formula & space group & system & theory & remark & result \\
\hline
an isolated pair of neutral Sb and Bi atoms & - & lowest electronic state found, relative to the separate atoms & scalar-relativistic LDA & not checked against measurements; lacks spin-orbit coupling, which matters here & interaction potential at an internuclear distance of 1.2 Å 151.5 eV; interaction potential at an internuclear distance of 1.3 Å 98.37 eV; interaction potential at an internuclear distance of 1.4 Å 64.15 eV; interaction potential at an internuclear distance of 1.5 Å 41.65 eV; interaction potential at an internuclear distance of 1.6 Å 26.57 eV; interaction potential at an internuclear distance of 1.8 Å 9.249 eV \\
Si nitride Si-N bond cleavage by H3PO4 + H3O⁺ (Si(NH2)3-NHSiH3 cluster, water as solvent) & - & 3 additional explicit water molecules, 1 M preassociated etchant, associative pathway & PBE0-D3(BJ)/SMD//B3LYP-D4 & this method missed its lab check; the change with temperature is unreliable; probably overstates the barrier, as another protonated group would leave first; ωB97M-V's Si-N barriers are far below those from measured etch rates & lg(k/s⁻¹) per bond from Eyring theory at 80 °C and c(preassociated etchant) = 1 mol/L 6.5; lg(k/s⁻¹) per bond from Eyring theory at 160 °C and c(preassociated etchant) = 1 mol/L 7.8 \\
V_O centre in the near-interface region of the Al2O3/4H-SiC(0001) system & - & a-Al2O3/4H-SiC(000-1) C-face, interface 2, 4.3 Å into the a-Al2O3, site bonded to 3 Al & hybrid DFT (HSE06) & one site in one model; a metastable level; this method missed its lab check & E(+1/0) − E_V in terms of the 4H-SiC valence band edge 1.47 eV; E_C − ε(+1/0) of 4H-SiC 1.67 eV; +1/0 CTL referenced to the VBM of amorphous Al2O3 3.52 eV; thermodynamic transition level (+1/0), energy below the conduction band minimum of amorphous Al2O3 1.92 eV \\
electron-impact fragmentation of (CF3)2CHOH gas into the cation CF3CH(CF2)OH⁺ and the atomic anion F⁻ & - & parent molecule: hexafluoroisopropanol & B2GP-PLYP-D3(BJ)//ωB97X-D3(BJ) & not checked against measurements & reaction threshold energy from thermochemistry at 0 K 10.23 eV \\
α-quartz SiO2 & - & Cr_{Si} defect, charge -1, spin 3/2, about C2 symmetry, nucleus: Cr with 4 O at 1.83 to 1.85 Å, part of the defect and with the most spin & r2SCAN on HSE06 geometries & - & site spin magnetisation (Voronoi-cell integration) 2.713 electrons \\
the gas-phase reaction Zr(SiH3)(OMe)3 → Zr(OMe)3 + SiH3 & - & - & a collision-limit estimate on r2SCAN-D4//PBE0-D3(BJ) & not checked against measurements & log₁₀ of the upper-bound high-pressure-limit rate coefficient in s⁻¹ at 200 °C -8.1; log₁₀ of the upper-bound high-pressure-limit rate coefficient in s⁻¹ at 300 °C -3.5; log₁₀ of the upper-bound high-pressure-limit rate coefficient in s⁻¹ at 400 °C -0.2 \\
amorphous Ga-Zn oxide (Ga:Zn = 2:1) & - & Ga atom (with a share of the trapped electrons; neighbours O at 1.91, 1.92 and 1.94 Å; nearest metal Ga at 2.40 Å; 2.02 Å from the defect) at an O vacancy holding one H (charge -1; as H on metal; the missing O was bonded to 2 Ga and 1 Zn; nearest metals Ga at 1.3 Å, Ga at 2.0 Å, Zn at 2.1 Å, Ga at 3.1 Å and Ga at 3.3 Å) & LAK ΔSCF on r2SCAN geometries & not checked against measurements; a learned potential made the glass; metals trap two of the electrons, and in HSE06 such forms are almost never as stable as charge +1; without the cell's charged background, about 0.2 eV higher per unit of positive charge & XPS chemical shift ΔE_b of the Ga 2p level relative to its mean in the defect-free film -0.18 eV \\
gaseous VCp & - & name: (cyclopentadienyl)vanadium & binary-encounter-Bethe (BEB) theory on Hartree-Fock orbitals with an ωB97M-V threshold & not checked against measurements; Hartree-Fock's electronic state may differ from DFT's & Maxwellian-averaged ionization rate coefficient at an electron temperature of 2 eV 2.9e-15 m³/s; Maxwellian-averaged ionization rate coefficient at an electron temperature of 3 eV 1.1e-14 m³/s; Maxwellian-averaged ionization rate coefficient at an electron temperature of 5 eV 3.9e-14 m³/s; Maxwellian-averaged ionization rate coefficient at an electron temperature of 10 eV 1.4e-13 m³/s \\
amorphous indium gallium zinc oxide with an atomic ratio of In:Ga:Zn = 10:1:1 & - & O atom (bonded to 3 In and 1 Ga at 2.09 to 2.24 Å), undefected host, quenched structure no. 4 & DFT (r2SCAN) & such values missed their lab check; a learned potential made the glass; the sign means little, as η is near 1 & ¹⁷O C_Q 2.02 MHz; asymmetry η_Q of the quadrupole coupling tensor 0.92 \\
aqueous conversion of [Hf(C6H5O7)(OH)2(H2O)2]⁻ (capped octahedral, singlet, ligand bound by 1 alcohol O and 2 carboxyl O, protonated at carboxyl O) to [Hf(C6H5O7)(OH)2(H2O)]⁻ (octahedral, singlet, ligand bound by 1 alcohol OH and 2 carboxyl O, protonated at coordinated alcohol O) & - & balanced by liquid water; ligand, in any protonation state: citrate & r2SCAN-D4/SMD//B3LYP-D4 with no outer waters & not checked against measurements & change in standard Gibbs free energy at 25 °C -1.4 kJ/mol \\
amorphous indium gallium zinc oxide with an atomic ratio of In:Ga:Zn = 4:1:1 & - & O atom (bonded to 3 In and 1 Ga; 3.00 Å from the defect) at an O vacancy (charge 0; the missing O was bonded to 2 In and 2 Ga; nearest metals Ga at 1.5 Å, Ga at 1.7 Å, In at 2.3 Å, In at 2.4 Å and Ga at 3.4 Å) & LAK on r2SCAN geometries & such values missed their lab check; a learned potential made the glass; the structure isn't a minimum in HSE06 & ¹⁷O C_Q 1.99 MHz \\
indium phosphide InP & - & vacant P lattice site, q = +1 & DFT (PBEsol) & a lower structure may have been missed; this charge state may not be the stable one & vacancy–In distance (2 nearest In atoms) 2.15 Å; distance from the vacancy site to the 3rd–4th closest In atoms 2.93 Å \\
vdW heterobilayer (top layer SnS2, bottom layer ZrS2, 0° twist, AbC AbC stacking) & - & anion positions in capital letters, lowest plane first, strained to remove the lattice mismatch & optB86b-vdW & not checked against measurements & vacuum-aligned VBM (upper-side vacuum) -6.614 eV; conduction-band minimum (CBM) measured from the upper-surface vacuum level -5.563 eV \\
wurtzite ZnO with Mg on 50% of the cation sites, with the dopants filling adjacent basal planes in turn & - & stress-free, Zn24Mg24O48 cell, single domain & DFT (PBEsol) & not checked against measurements & stiffness tensor element c11 198 GPa; stiffness tensor element c12 112 GPa; stiffness tensor element c13 98 GPa; stiffness tensor element c33 173 GPa; stiffness tensor element c44 43 GPa \\
tetragonal lanthanum nickel silicide LaNi2Si2 & I4/mmm & relaxed using the r2SCAN functional & LAK + Boltzmann transport with a constant mean free path & the same calculation in r2SCAN missed its lab check & ordinary low-field Hall coefficient R_H for B ∥ a at 295 K (negative for electrons) 1.73 ×10⁻¹⁰ m³/C; low-field ordinary Hall coefficient R_H at 295 K for B ∥ c -1.20 ×10⁻¹⁰ m³/C; ordinary Hall coefficient R_0 in the weak-field limit at 295 K, averaged over directions (negative for electron-like carriers) 0.753 ×10⁻¹⁰ m³/C \\
the transition state of the gas-phase protolysis MoO2Br2 + (CH3)2NNH2 → MoO2(CH3N(CH3)NH)Br + HBr & - & singlet path & ωB97X-D3(BJ) & - & absolute frequency of the imaginary mode 67 cm⁻¹; overall charge on the first reactant's atoms by Hirshfeld (stockholder) partitioning -0.43 e \\